Relaxed structures from a DFT study of the reaction C4H10O3P* + H2 → BuPO3H2 + H* at a full inhibitor layer of butylphosphonic acid (bound by BuPO3H2 → PC4H10O3* + ½ H2; 5.6 per nm²) on bare TiN(100)

They can include metastable forms and reference structures, such as a clean host or a free molecule. Learned potentials proposed many of the starting structures, and made any amorphous part.

A slab (C40H102N80O30P10Ti80), relaxed in r2SCAN+rVV10 with the first 80 atoms held:
342
Lattice="13.3585 0 0 0 13.3585 0 0 0 30" pbc="T T F"
N 0 0 6
N 6.679 0 6
Ti 4.676 0.668 6
Ti 11.355 0.668 6
N 2.672 1.336 6
N 9.351 1.336 6
Ti 0.668 2.004 6
Ti 7.347 2.004 6
N 5.343 2.672 6
N 12.023 2.672 6
Ti 3.34 3.34 6
Ti 10.019 3.34 6
N 1.336 4.008 6
N 8.015 4.008 6
Ti 6.011 4.676 6
Ti 12.691 4.676 6
N 4.008 5.343 6
N 10.687 5.343 6
Ti 2.004 6.011 6
Ti 8.683 6.011 6
N 0 6.679 6
N 6.679 6.679 6
Ti 4.676 7.347 6
Ti 11.355 7.347 6
N 2.672 8.015 6
N 9.351 8.015 6
Ti 0.668 8.683 6
Ti 7.347 8.683 6
N 5.343 9.351 6
N 12.023 9.351 6
Ti 3.34 10.019 6
Ti 10.019 10.019 6
N 1.336 10.687 6
N 8.015 10.687 6
Ti 6.011 11.355 6
Ti 12.691 11.355 6
N 4.008 12.023 6
N 10.687 12.023 6
Ti 2.004 12.691 6
Ti 8.683 12.691 6
Ti 0 0 8.112
Ti 6.679 0 8.112
N 4.676 0.668 8.112
N 11.355 0.668 8.112
Ti 2.672 1.336 8.112
Ti 9.351 1.336 8.112
N 0.668 2.004 8.112
N 7.347 2.004 8.112
Ti 5.343 2.672 8.112
Ti 12.023 2.672 8.112
N 3.34 3.34 8.112
N 10.019 3.34 8.112
Ti 1.336 4.008 8.112
Ti 8.015 4.008 8.112
N 6.011 4.676 8.112
N 12.691 4.676 8.112
Ti 4.008 5.343 8.112
Ti 10.687 5.343 8.112
N 2.004 6.011 8.112
N 8.683 6.011 8.112
Ti 0 6.679 8.112
Ti 6.679 6.679 8.112
N 4.676 7.347 8.112
N 11.355 7.347 8.112
Ti 2.672 8.015 8.112
Ti 9.351 8.015 8.112
N 0.668 8.683 8.112
N 7.347 8.683 8.112
Ti 5.343 9.351 8.112
Ti 12.023 9.351 8.112
N 3.34 10.019 8.112
N 10.019 10.019 8.112
Ti 1.336 10.687 8.112
Ti 8.015 10.687 8.112
N 6.011 11.355 8.112
N 12.691 11.355 8.112
Ti 4.008 12.023 8.112
Ti 10.687 12.023 8.112
N 2.004 12.691 8.112
N 8.683 12.691 8.112
Ti 4.676 0.668 10.234
Ti 11.355 0.667 10.219
Ti 0.667 2.008 10.226
Ti 7.345 1.998 10.225
Ti 3.34 3.336 10.221
Ti 10.015 3.343 10.227
Ti 6.01 4.679 10.226
Ti 12.691 4.673 10.22
Ti 2 6.013 10.225
Ti 8.685 6.009 10.218
Ti 4.674 7.341 10.218
Ti 11.356 7.351 10.226
Ti 0.67 8.68 10.219
Ti 7.348 8.69 10.233
Ti 3.34 10.027 10.234
Ti 10.026 10.02 10.219
Ti 6.014 11.357 10.231
Ti 12.695 11.36 10.226
Ti 2.009 12.689 10.223
Ti 8.678 12.694 10.235
N 0.003 0.003 10.255
N 6.678 0 10.266
N 2.671 1.335 10.256
N 9.351 1.337 10.256
N 5.344 2.673 10.255
N 12.02 2.672 10.254
N 1.337 4.009 10.254
N 8.013 4.007 10.255
N 4.005 5.341 10.254
N 10.688 5.345 10.254
N 6.682 6.682 10.255
N 13.357 6.679 10.253
N 2.672 8.017 10.256
N 9.351 8.015 10.254
N 5.342 9.35 10.256
N 12.027 9.353 10.254
N 1.337 10.687 10.256
N 8.019 10.689 10.258
N 4.01 12.024 10.265
N 10.688 12.025 10.253
N 4.665 0.687 12.313
N 11.362 0.657 12.279
N 0.657 2.022 12.3
N 7.351 1.99 12.288
N 3.343 3.325 12.281
N 10.009 3.358 12.301
N 6.003 4.696 12.299
N 12.694 4.659 12.282
N 1.992 6.027 12.301
N 8.689 5.996 12.281
N 4.672 7.317 12.267
N 11.35 7.364 12.302
N 0.672 8.667 12.281
N 7.344 8.698 12.307
N 3.334 10.035 12.314
N 10.045 10.005 12.272
N 6.018 11.341 12.296
N 12.691 11.373 12.3
N 2.009 12.677 12.287
N 8.678 12.707 12.321
Ti 0.001 0.006 12.359
Ti 6.674 0.001 12.408
Ti 2.672 1.337 12.379
Ti 9.345 1.338 12.359
Ti 5.341 2.68 12.354
Ti 12.024 2.672 12.374
Ti 1.332 4.012 12.355
Ti 8.02 4.011 12.374
Ti 4.009 5.349 12.376
Ti 10.685 5.347 12.356
Ti 0 6.678 12.373
Ti 6.684 6.679 12.357
Ti 2.654 8.013 12.356
Ti 9.36 8.012 12.373
Ti 5.337 9.335 12.361
Ti 12.026 9.356 12.359
Ti 1.345 10.691 12.378
Ti 8.042 10.688 12.354
Ti 4.009 12.03 12.382
Ti 10.711 12.034 12.37
O 2.459 1.223 14.348
O 11.831 2.546 14.348
O 7.836 3.897 14.35
O 9.192 7.865 14.348
O 5.105 9.028 14.313
O 0.178 0.101 14.442
O 9.535 1.444 14.438
O 5.535 2.816 14.429
O 1.526 4.106 14.436
O 3.811 5.226 14.353
O 10.884 5.446 14.441
O 13.179 6.549 14.35
O 6.894 6.775 14.442
O 12.235 9.455 14.448
O 1.174 10.556 14.355
O 8.45 10.697 14.408
O 10.622 11.967 14.365
O 6.447 13.306 14.404
O 2.772 8.105 14.464
O 4.168 12.175 14.504
H 6.542 11.103 14.704
H 6 10.618 14.781
P 1.278 0.841 15.224
P 10.644 2.17 15.219
P 6.647 3.528 15.221
P 2.63 4.832 15.226
P 11.995 6.17 15.224
P 8.006 7.499 15.222
P 3.929 8.773 15.23
P 13.352 10.171 15.231
P 9.448 11.521 15.221
H 8.9 0.233 15.252
H 4.858 1.696 15.253
H 0.88 2.939 15.277
H 10.251 4.271 15.282
H 6.256 5.628 15.286
H 2.176 6.921 15.296
H 11.601 8.27 15.291
H 7.694 9.6 15.297
H 3.621 10.921 15.299
H 12.926 12.264 15.298
P 5.251 12.95 15.287
O 8.767 12.791 15.841
O 4.673 0.925 15.872
O 0.721 2.151 15.881
O 10.097 3.48 15.884
O 6.096 4.834 15.887
O 2.065 6.126 15.904
O 11.45 7.48 15.893
O 7.462 8.818 15.879
O 3.492 10.123 15.899
O 12.814 11.477 15.911
H 11.32 0.183 16.302
H 7.29 1.528 16.307
H 3.288 2.833 16.299
H 12.645 4.169 16.296
H 8.654 5.505 16.312
H 4.588 6.783 16.322
H 0.641 8.169 16.309
H 1.961 12.223 16.332
H 10.086 9.562 16.364
C 11.17 1.212 16.637
C 7.172 2.564 16.636
C 3.165 3.865 16.633
C 12.52 5.201 16.635
C 8.528 6.539 16.64
C 4.469 7.819 16.644
C 0.521 9.202 16.643
H 5.972 11.095 16.634
C 9.941 10.6 16.674
C 1.803 13.256 16.653
H 8.174 2.946 16.846
H 5.471 8.212 16.836
C 5.764 12.143 16.826
H 2.785 0.313 16.889
H 12.157 1.616 16.873
H 4.163 4.251 16.854
H 0.158 5.585 16.862
H 9.525 6.928 16.862
H 1.519 9.586 16.867
H 10.922 10.992 16.946
H 6.732 12.611 17.037
H 9.285 0.877 17.65
H 8.002 10.323 17.617
H 5.315 2.258 17.703
H 1.291 3.56 17.674
H 10.641 4.898 17.671
H 6.653 6.239 17.682
H 2.617 7.539 17.726
H 11.999 8.91 17.678
H 13.268 12.942 17.658
H 3.886 11.785 17.817
C 10.278 1.268 17.877
C 6.311 2.655 17.897
C 2.295 3.93 17.889
C 11.645 5.264 17.887
C 7.654 6.616 17.892
C 3.626 7.907 17.915
C 13.004 9.272 17.896
C 9.001 10.677 17.881
C 0.904 13.323 17.889
C 4.853 12.236 18.043
H 0.784 1.01 18.196
H 10.15 2.311 18.187
H 6.19 3.705 18.182
H 2.191 4.972 18.212
H 11.545 6.305 18.213
H 7.547 7.662 18.201
H 3.535 8.956 18.223
H 12.908 10.315 18.218
H 8.895 11.72 18.197
H 4.67 13.28 18.318
H 7.126 0.853 18.733
H 3.072 2.082 18.657
H 12.411 3.409 18.652
H 8.432 4.78 18.686
H 4.406 6.067 18.7
H 0.4 7.417 18.671
H 9.705 8.814 18.683
H 1.691 11.496 18.699
H 11.07 12.8 18.678
H 5.718 10.465 18.882
C 10.885 0.467 19.022
C 2.901 3.104 19.018
C 12.248 4.432 19.014
C 8.265 5.808 19.032
C 4.249 7.097 19.046
C 0.238 8.442 19.029
C 9.542 9.841 19.035
C 1.49 12.519 19.044
C 6.945 1.887 19.051
C 5.488 11.486 19.212
H 11.868 0.882 19.267
H 7.932 2.31 19.266
H 3.89 3.505 19.264
H 13.24 4.826 19.259
H 9.257 6.209 19.265
H 5.245 7.495 19.267
H 1.23 8.832 19.281
H 10.53 10.22 19.32
H 2.462 12.941 19.317
H 6.454 11.945 19.453
H 7.648 9.412 20.003
H 12.989 12.013 20.047
H 5.124 1.432 20.142
H 1.059 2.628 20.063
H 10.404 3.967 20.062
H 6.429 5.354 20.095
H 2.421 6.654 20.129
H 11.739 7.994 20.059
H 9.042 13.348 20.067
C 10.019 0.435 20.273
C 6.102 1.887 20.318
C 2.039 3.065 20.272
C 11.388 4.397 20.269
C 7.412 5.79 20.291
C 3.408 7.087 20.315
C 12.724 8.417 20.275
C 8.629 9.825 20.252
H 3.674 10.915 20.255
C 0.596 12.473 20.275
C 4.618 11.426 20.459
H 8.471 10.835 20.64
H 0.4 0.119 20.659
H 9.845 1.443 20.659
H 5.931 2.905 20.679
H 1.874 4.07 20.669
H 11.23 5.403 20.668
H 7.252 6.802 20.674
H 3.256 8.1 20.695
H 12.57 9.425 20.669
H 4.378 12.427 20.827
H 6.591 1.328 21.119
H 2.51 2.47 21.058
H 11.856 3.798 21.053
H 7.886 5.206 21.083
H 3.887 6.503 21.104
H 13.179 7.816 21.066
H 9.052 9.221 21.058
H 1.061 11.895 21.078
H 10.491 13.21 21.066
H 5.122 10.889 21.265

A slab (C40H102N80O30P10Ti80), relaxed in r2SCAN+rVV10 with the first 80 atoms held:
342
Lattice="13.3585 0 0 0 13.3585 0 0 0 30" pbc="T T F"
N 0 0 6
N 6.679 0 6
Ti 4.676 0.668 6
Ti 11.355 0.668 6
N 2.672 1.336 6
N 9.351 1.336 6
Ti 0.668 2.004 6
Ti 7.347 2.004 6
N 5.343 2.672 6
N 12.023 2.672 6
Ti 3.34 3.34 6
Ti 10.019 3.34 6
N 1.336 4.008 6
N 8.015 4.008 6
Ti 6.011 4.676 6
Ti 12.691 4.676 6
N 4.008 5.343 6
N 10.687 5.343 6
Ti 2.004 6.011 6
Ti 8.683 6.011 6
N 0 6.679 6
N 6.679 6.679 6
Ti 4.676 7.347 6
Ti 11.355 7.347 6
N 2.672 8.015 6
N 9.351 8.015 6
Ti 0.668 8.683 6
Ti 7.347 8.683 6
N 5.343 9.351 6
N 12.023 9.351 6
Ti 3.34 10.019 6
Ti 10.019 10.019 6
N 1.336 10.687 6
N 8.015 10.687 6
Ti 6.011 11.355 6
Ti 12.691 11.355 6
N 4.008 12.023 6
N 10.687 12.023 6
Ti 2.004 12.691 6
Ti 8.683 12.691 6
Ti 0 0 8.112
Ti 6.679 0 8.112
N 4.676 0.668 8.112
N 11.355 0.668 8.112
Ti 2.672 1.336 8.112
Ti 9.351 1.336 8.112
N 0.668 2.004 8.112
N 7.347 2.004 8.112
Ti 5.343 2.672 8.112
Ti 12.023 2.672 8.112
N 3.34 3.34 8.112
N 10.019 3.34 8.112
Ti 1.336 4.008 8.112
Ti 8.015 4.008 8.112
N 6.011 4.676 8.112
N 12.691 4.676 8.112
Ti 4.008 5.343 8.112
Ti 10.687 5.343 8.112
N 2.004 6.011 8.112
N 8.683 6.011 8.112
Ti 0 6.679 8.112
Ti 6.679 6.679 8.112
N 4.676 7.347 8.112
N 11.355 7.347 8.112
Ti 2.672 8.015 8.112
Ti 9.351 8.015 8.112
N 0.668 8.683 8.112
N 7.347 8.683 8.112
Ti 5.343 9.351 8.112
Ti 12.023 9.351 8.112
N 3.34 10.019 8.112
N 10.019 10.019 8.112
Ti 1.336 10.687 8.112
Ti 8.015 10.687 8.112
N 6.011 11.355 8.112
N 12.691 11.355 8.112
Ti 4.008 12.023 8.112
Ti 10.687 12.023 8.112
N 2.004 12.691 8.112
N 8.683 12.691 8.112
Ti 4.677 0.668 10.234
Ti 11.356 0.667 10.219
Ti 0.666 2.01 10.229
Ti 7.343 2 10.224
Ti 3.342 3.337 10.221
Ti 10.016 3.342 10.228
Ti 6.011 4.677 10.222
Ti 12.691 4.672 10.221
Ti 1.999 6.013 10.226
Ti 8.685 6.008 10.218
Ti 4.674 7.341 10.217
Ti 11.356 7.35 10.226
Ti 0.67 8.681 10.219
Ti 7.348 8.69 10.231
Ti 3.34 10.027 10.233
Ti 10.026 10.02 10.219
Ti 6.014 11.357 10.232
Ti 12.694 11.36 10.227
Ti 2.008 12.687 10.225
Ti 8.677 12.695 10.236
N 0.003 0.003 10.254
N 6.678 0 10.266
N 2.671 1.335 10.251
N 9.35 1.337 10.257
N 5.343 2.672 10.259
N 12.02 2.672 10.254
N 1.337 4.008 10.255
N 8.013 4.006 10.256
N 4.005 5.342 10.253
N 10.688 5.344 10.254
N 6.682 6.682 10.255
N 13.357 6.679 10.253
N 2.672 8.017 10.255
N 9.352 8.015 10.254
N 5.342 9.35 10.255
N 12.027 9.353 10.254
N 1.337 10.687 10.256
N 8.02 10.689 10.257
N 4.011 12.025 10.264
N 10.688 12.025 10.254
N 4.663 0.686 12.314
N 11.361 0.657 12.279
Ti 2.665 1.334 12.345
N 0.66 2.021 12.312
N 7.351 1.989 12.282
N 3.343 3.326 12.281
N 10.009 3.358 12.301
N 6.004 4.701 12.286
N 12.695 4.659 12.283
N 1.991 6.026 12.302
N 8.689 5.995 12.279
N 4.672 7.318 12.265
N 11.35 7.364 12.302
N 0.672 8.667 12.281
N 7.344 8.698 12.305
N 3.334 10.034 12.313
N 10.044 10.004 12.271
N 6.019 11.341 12.298
N 12.691 11.373 12.301
N 2.009 12.678 12.293
N 8.678 12.707 12.322
Ti 0.002 0.007 12.353
Ti 6.671 0.005 12.408
Ti 9.347 1.336 12.36
Ti 5.335 2.678 12.391
Ti 12.026 2.671 12.375
Ti 1.334 4.012 12.357
Ti 8.022 4.011 12.384
Ti 10.684 5.346 12.356
Ti 4.009 5.351 12.374
Ti -0.001 6.677 12.373
Ti 6.685 6.681 12.357
Ti 2.653 8.015 12.355
Ti 9.36 8.012 12.373
Ti 5.338 9.333 12.361
Ti 12.027 9.355 12.358
Ti 1.344 10.693 12.377
Ti 8.04 10.69 12.354
Ti 4.011 12.023 12.378
Ti 10.711 12.033 12.37
O 7.836 3.893 14.347
O 13.175 6.547 14.35
O 9.19 7.861 14.346
O 5.105 9.023 14.312
O 0.178 0.113 14.445
O 2.474 1.216 14.395
O 9.533 1.441 14.437
O 11.827 2.545 14.351
O 5.53 2.84 14.368
O 1.539 4.099 14.447
O 3.811 5.242 14.353
O 10.88 5.445 14.44
O 6.891 6.772 14.435
O 12.235 9.451 14.447
O 1.172 10.558 14.358
O 8.444 10.695 14.407
O 10.62 11.962 14.366
O 6.438 13.322 14.409
O 2.771 8.11 14.463
O 4.183 12.147 14.496
H 6.534 11.093 14.715
H 5.994 10.61 14.813
P 1.255 0.845 15.25
H 3.849 1.196 15.214
P 10.638 2.17 15.221
P 6.623 3.506 15.193
P 2.634 4.848 15.23
P 11.99 6.168 15.224
P 8.003 7.491 15.219
P 3.931 8.769 15.23
P 13.35 10.168 15.23
P 9.444 11.518 15.22
H 8.898 0.23 15.251
H 0.897 2.955 15.284
H 10.237 4.269 15.283
H 6.241 5.604 15.287
H 2.168 6.934 15.287
H 11.596 8.267 15.291
H 7.691 9.591 15.296
H 3.624 10.913 15.3
H 12.903 12.255 15.3
P 5.245 12.95 15.282
O 8.764 12.787 15.84
O 4.544 0.873 15.852
O 0.717 2.166 15.889
O 10.088 3.479 15.885
O 6.091 4.812 15.885
O 2.053 6.14 15.896
O 11.446 7.478 15.893
O 7.462 8.809 15.88
O 3.497 10.118 15.904
O 12.806 11.471 15.913
H 11.312 0.184 16.31
H 7.253 1.494 16.256
H 3.368 2.887 16.337
H 12.639 4.167 16.295
H 8.64 5.49 16.301
H 4.59 6.776 16.321
H 0.64 8.167 16.31
H 10.084 9.558 16.361
H 1.914 12.219 16.353
C 11.159 1.214 16.642
C 7.14 2.525 16.599
C 12.515 5.198 16.634
C 8.522 6.525 16.633
C 4.469 7.813 16.644
C 0.52 9.2 16.643
C 3.182 3.913 16.655
C 9.936 10.595 16.674
H 6.128 11.195 16.652
C 1.758 13.25 16.682
H 8.143 2.9 16.818
H 5.472 8.206 16.835
C 5.807 12.215 16.839
H 2.739 0.289 16.945
H 12.144 1.621 16.884
H 4.161 4.34 16.886
H 0.153 5.582 16.861
H 9.52 6.908 16.857
H 1.518 9.584 16.868
H 10.916 10.99 16.947
H 6.72 12.771 17.074
H 9.269 0.88 17.644
H 8.001 10.305 17.617
H 5.288 2.192 17.661
H 1.296 3.57 17.668
H 10.636 4.894 17.669
H 6.644 6.231 17.67
H 2.618 7.532 17.726
H 11.997 8.905 17.677
H 13.22 12.923 17.682
H 3.91 11.748 17.76
C 10.26 1.271 17.877
C 6.275 2.609 17.858
C 2.292 3.951 17.898
C 11.639 5.26 17.886
C 7.647 6.6 17.885
C 3.626 7.903 17.915
C 13.002 9.268 17.896
C 8.997 10.668 17.88
C 0.853 13.311 17.914
C 4.856 12.222 18.03
H 6.132 3.66 18.132
H 0.729 0.997 18.222
H 10.129 2.314 18.184
H 2.17 4.989 18.228
H 11.539 6.302 18.212
H 7.546 7.644 18.2
H 3.532 8.952 18.218
H 12.903 10.31 18.22
H 8.883 11.71 18.195
H 4.629 13.248 18.337
H 12.408 3.406 18.649
H 7.128 0.837 18.729
H 3.07 2.102 18.662
H 8.412 4.752 18.663
H 4.412 6.069 18.709
H 0.399 7.413 18.669
H 9.711 8.809 18.684
H 1.654 11.487 18.715
H 11.046 12.804 18.689
H 5.726 10.44 18.839
C 10.858 0.472 19.029
C 6.921 1.872 19.026
C 2.896 3.123 19.026
C 12.242 4.429 19.013
C 8.251 5.778 19.018
C 4.251 7.1 19.05
C 0.236 8.437 19.028
C 9.543 9.836 19.035
C 1.452 12.508 19.063
H 7.898 2.321 19.237
C 5.481 11.451 19.19
H 11.839 0.888 19.282
H 3.883 3.524 19.277
H 13.233 4.824 19.26
H 9.244 6.173 19.257
H 5.246 7.502 19.269
H 1.228 8.828 19.281
H 10.529 10.22 19.319
H 2.425 12.933 19.328
H 6.439 11.914 19.457
H 7.651 9.398 20.003
H 5.107 1.402 20.123
H 1.052 2.637 20.064
H 10.398 3.96 20.058
H 6.41 5.323 20.073
H 2.425 6.657 20.135
H 11.738 7.986 20.057
H 12.959 11.998 20.078
H 9.008 13.351 20.06
H 3.653 10.849 20.189
C 9.982 0.443 20.273
C 6.078 1.875 20.293
C 2.03 3.076 20.277
C 11.381 4.39 20.267
C 7.394 5.753 20.275
C 3.411 7.093 20.318
C 12.722 8.409 20.275
C 8.63 9.816 20.252
C 0.567 12.458 20.3
C 4.593 11.355 20.422
H 5.891 2.893 20.642
H 8.467 10.826 20.639
H 0.372 0.103 20.688
H 9.801 1.452 20.652
H 1.86 4.078 20.678
H 11.221 5.395 20.667
H 7.238 6.762 20.666
H 3.256 8.108 20.694
H 12.567 9.416 20.67
H 4.347 12.346 20.813
H 6.576 1.333 21.101
H 2.5 2.479 21.062
H 11.849 3.791 21.051
H 7.864 5.16 21.063
H 3.891 6.514 21.11
H 13.178 7.808 21.064
H 9.056 9.215 21.058
H 1.038 11.879 21.098
H 10.45 13.223 21.072
H 5.086 10.796 21.22

A slab (C36H91N80O27P9Ti80), relaxed in r2SCAN+rVV10 with the first 80 atoms held:
323
Lattice="13.3585 0 0 0 13.3585 0 0 0 30" pbc="T T F"
N 0 0 6
N 6.679 0 6
Ti 4.676 0.668 6
Ti 11.355 0.668 6
N 2.672 1.336 6
N 9.351 1.336 6
Ti 0.668 2.004 6
Ti 7.347 2.004 6
N 5.343 2.672 6
N 12.023 2.672 6
Ti 3.34 3.34 6
Ti 10.019 3.34 6
N 1.336 4.008 6
N 8.015 4.008 6
Ti 6.011 4.676 6
Ti 12.691 4.676 6
N 4.008 5.343 6
N 10.687 5.343 6
Ti 2.004 6.011 6
Ti 8.683 6.011 6
N 0 6.679 6
N 6.679 6.679 6
Ti 4.676 7.347 6
Ti 11.355 7.347 6
N 2.672 8.015 6
N 9.351 8.015 6
Ti 0.668 8.683 6
Ti 7.347 8.683 6
N 5.343 9.351 6
N 12.023 9.351 6
Ti 3.34 10.019 6
Ti 10.019 10.019 6
N 1.336 10.687 6
N 8.015 10.687 6
Ti 6.011 11.355 6
Ti 12.691 11.355 6
N 4.008 12.023 6
N 10.687 12.023 6
Ti 2.004 12.691 6
Ti 8.683 12.691 6
Ti 0 0 8.112
Ti 6.679 0 8.112
N 4.676 0.668 8.112
N 11.355 0.668 8.112
Ti 2.672 1.336 8.112
Ti 9.351 1.336 8.112
N 0.668 2.004 8.112
N 7.347 2.004 8.112
Ti 5.343 2.672 8.112
Ti 12.023 2.672 8.112
N 3.34 3.34 8.112
N 10.019 3.34 8.112
Ti 1.336 4.008 8.112
Ti 8.015 4.008 8.112
N 6.011 4.676 8.112
N 12.691 4.676 8.112
Ti 4.008 5.343 8.112
Ti 10.687 5.343 8.112
N 2.004 6.011 8.112
N 8.683 6.011 8.112
Ti 0 6.679 8.112
Ti 6.679 6.679 8.112
N 4.676 7.347 8.112
N 11.355 7.347 8.112
Ti 2.672 8.015 8.112
Ti 9.351 8.015 8.112
N 0.668 8.683 8.112
N 7.347 8.683 8.112
Ti 5.343 9.351 8.112
Ti 12.023 9.351 8.112
N 3.34 10.019 8.112
N 10.019 10.019 8.112
Ti 1.336 10.687 8.112
Ti 8.015 10.687 8.112
N 6.011 11.355 8.112
N 12.691 11.355 8.112
Ti 4.008 12.023 8.112
Ti 10.687 12.023 8.112
N 2.004 12.691 8.112
N 8.683 12.691 8.112
N 6.679 -0.001 10.218
Ti 4.691 0.684 10.213
Ti 11.363 0.662 10.229
Ti 0.669 2.008 10.235
Ti 7.343 1.991 10.221
Ti 3.34 3.335 10.221
Ti 10.019 3.343 10.23
Ti 6.012 4.673 10.227
Ti 12.694 4.672 10.227
Ti 2.004 6.02 10.234
Ti 8.684 6.01 10.223
Ti 4.681 7.344 10.222
Ti 11.353 7.349 10.232
Ti 0.665 8.679 10.225
Ti 7.345 8.686 10.227
Ti 3.333 10.001 10.224
Ti 10.015 10.02 10.227
N 1.334 10.686 10.248
Ti 6.034 11.359 10.215
Ti 12.688 11.358 10.235
N 4.008 12.023 10.235
Ti 1.985 12.698 10.217
Ti 8.674 12.698 10.23
N 13.357 0.003 10.26
N 2.673 1.335 10.253
N 9.354 1.337 10.26
N 5.345 2.676 10.26
N 12.023 2.671 10.261
N 1.34 4.01 10.262
N 8.015 4.005 10.258
N 4.007 5.343 10.257
N 10.689 5.344 10.259
N -0.001 6.678 10.259
N 6.681 6.679 10.26
N 2.673 8.013 10.256
N 9.35 8.015 10.26
N 5.344 9.354 10.252
N 12.021 9.353 10.258
N 8.019 10.688 10.256
N 10.684 12.023 10.263
Ti 4.011 12.023 12.214
N 11.363 0.65 12.29
N 4.675 0.661 12.314
N 0.672 2.018 12.322
N 7.351 1.985 12.272
N 3.348 3.321 12.282
N 10.013 3.355 12.305
N 6.006 4.693 12.292
N 12.7 4.659 12.289
N 1.999 6.031 12.31
N 8.688 5.992 12.285
N 4.683 7.336 12.287
N 11.345 7.364 12.308
N 0.673 8.671 12.293
N 7.337 8.699 12.299
N 3.334 10.043 12.307
N 10.022 10.004 12.288
Ti 1.33 10.685 12.338
N 6.003 11.361 12.319
N 12.685 11.372 12.322
N 2.02 12.67 12.287
N 8.67 12.708 12.302
Ti 0.015 0.003 12.369
Ti 6.665 -0.001 12.414
Ti 2.69 1.328 12.375
Ti 9.35 1.336 12.364
Ti 5.33 2.658 12.406
Ti 12.033 2.671 12.384
Ti 1.343 4.009 12.37
Ti 8.016 4.006 12.386
Ti 4.018 5.347 12.378
Ti 10.684 5.343 12.364
Ti 0.007 6.683 12.382
Ti 6.676 6.684 12.373
Ti 2.679 8.027 12.362
Ti 9.353 8.017 12.385
Ti 5.349 9.362 12.372
Ti 12.018 9.356 12.358
Ti 8.003 10.695 12.37
Ti 10.692 12.022 12.394
H 6.609 0.037 14.144
O 7.822 3.835 14.343
O 5.201 9.272 14.348
O 2.594 1.159 14.364
O 9.565 1.431 14.427
O 11.856 2.542 14.362
O 5.491 2.779 14.378
O 3.856 5.24 14.355
O 10.883 5.431 14.447
O 13.171 6.558 14.359
O 6.867 6.752 14.446
O 9.157 7.874 14.356
O 1.15 10.55 14.405
O 8.18 10.753 14.422
O 10.453 11.907 14.367
O 0.277 0.083 14.477
O 1.565 4.122 14.459
O 2.897 8.164 14.453
O 12.197 9.472 14.455
H 8.831 0.268 15.232
P 1.399 0.816 15.237
P 10.667 2.146 15.225
P 6.621 3.407 15.184
P 2.674 4.863 15.233
P 11.988 6.163 15.228
P 7.974 7.481 15.23
P 3.98 8.974 15.195
H 2.493 10.497 15.157
P 9.24 11.536 15.211
H 0.979 2.921 15.294
H 10.233 4.233 15.311
H 2.292 6.971 15.298
H 11.536 8.252 15.304
H 7.497 9.568 15.312
P 13.278 10.199 15.256
H 12.966 12.318 15.304
H 6.228 5.493 15.354
O 3.346 10.334 15.67
O 8.621 12.84 15.815
O 0.837 2.123 15.892
O 10.098 3.439 15.907
O 6.127 4.697 15.944
O 2.122 6.177 15.89
O 11.423 7.463 15.905
O 7.421 8.777 15.917
O 12.749 11.524 15.894
H 7.263 1.331 15.993
H 11.323 0.132 16.257
H 3.372 2.885 16.302
H 12.671 4.172 16.292
H 8.631 5.477 16.276
H 4.738 7.1 16.345
H 2.162 12.209 16.312
H 0.566 8.208 16.351
H 9.874 9.582 16.379
C 7.104 2.292 16.484
C 11.205 1.157 16.616
C 3.208 3.909 16.648
C 12.529 5.2 16.636
C 8.498 6.501 16.631
C 1.99 13.233 16.643
C 4.511 8.121 16.675
C 0.429 9.241 16.68
C 9.735 10.627 16.669
H 2.985 0.29 16.847
H 12.206 1.535 16.84
H 8.066 2.653 16.856
H 4.194 4.318 16.88
H 0.162 5.598 16.865
H 9.487 6.886 16.887
H 5.468 8.575 16.937
H 1.419 9.626 16.94
H 10.718 11.024 16.931
H 5.173 1.706 17.245
C 6.111 2.12 17.63
H 6.57 6.25 17.596
H 2.597 7.72 17.617
H 7.769 10.456 17.573
H 9.346 0.794 17.659
H 1.333 3.552 17.676
H 10.65 4.867 17.662
H 11.878 8.961 17.669
H 0.126 12.912 17.69
C 10.336 1.197 17.874
C 2.321 3.96 17.893
C 11.648 5.244 17.886
C 7.588 6.533 17.861
C 3.582 8.102 17.887
C 12.881 9.314 17.911
C 8.782 10.748 17.86
C 1.139 13.255 17.911
H 5.873 3.093 18.072
H 6.965 0.247 18.241
H 10.199 2.236 18.196
H 2.178 5.003 18.196
H 11.532 6.282 18.217
H 12.786 10.357 18.233
H 8.729 11.795 18.174
H 1.053 0.925 18.279
H 7.541 7.553 18.257
H 3.445 9.124 18.258
H 8.227 4.587 18.498
H 12.43 3.394 18.643
H 4.322 6.216 18.582
H 1.839 11.346 18.6
C 6.679 1.198 18.705
H 3.149 2.153 18.706
H 0.254 7.453 18.692
H 9.394 8.858 18.679
H 11.161 12.731 18.656
C 8.1 5.584 18.938
C 10.971 0.396 19.006
C 2.943 3.176 19.043
C 12.255 4.413 19.011
C 4.166 7.223 18.989
C 9.242 9.887 19.03
C 1.737 12.364 18.995
H 7.604 1.641 19.092
C 0.087 8.476 19.052
H 11.953 0.82 19.243
H 2.755 12.702 19.221
H 3.919 3.611 19.288
H 13.241 4.816 19.263
H 9.099 5.905 19.254
H 5.16 7.594 19.258
H 1.073 8.862 19.33
H 10.222 10.237 19.373
H 4.797 0.473 19.5
C 5.716 0.945 19.855
H 6.195 5.121 19.864
H 7.278 9.515 19.867
H 10.41 3.924 20.043
H 2.311 6.724 19.999
H 11.559 8.035 20.029
H 1.104 2.675 20.08
C 7.182 5.494 20.149
H 13.251 11.977 20.067
H 9.141 13.252 20.057
C 3.295 7.138 20.233
C 8.253 9.895 20.186
C 10.111 0.355 20.261
C 2.073 3.137 20.29
C 11.387 4.364 20.26
C 12.541 8.448 20.275
C 0.903 12.342 20.268
H 5.436 1.879 20.351
H 6.158 0.287 20.606
H 9.922 1.364 20.64
H 7.043 6.474 20.613
H 8.101 10.909 20.565
H 1.881 4.143 20.671
H 11.215 5.366 20.66
H 3.139 8.125 20.676
H 12.383 9.455 20.671
H 0.81 13.345 20.693
H 7.588 4.82 20.906
H 11.856 3.768 21.046
H 3.753 6.501 20.993
H 8.599 9.277 21.017
H 1.347 11.697 21.028
H 2.551 2.564 21.088
H 12.97 7.839 21.074
H 10.593 13.143 21.058
